Simulation summary

At the r2SCAN meta-GGA level, tetragonal barium palladium ruthenium oxide Ba2PdRuO6 [I4/m] shows a states at the Fermi level per eV per atom of its element (Ba 5d) of 0.060, a states at the Fermi level per eV per atom of its element (Pd 4d) of 0.52, a states at the Fermi level per eV per atom of its element (Ru 4d) of 0.94 and a states at the Fermi level per eV per atom of its element (O 2p) of 0.26.